DFT results

According to PBEsol+DMFT, L10 MnPd (P4/mmm) has a maximum dynamically screened moment of a d shell in the paramagnetic state of 3.969 Bohr magnetons and a largest instantaneous d-shell magnetic moment of 4.051 Bohr magnetons.

According to DFT (PBEsol), KLiTe (P-6m2) has a me* of 0.25 m_0.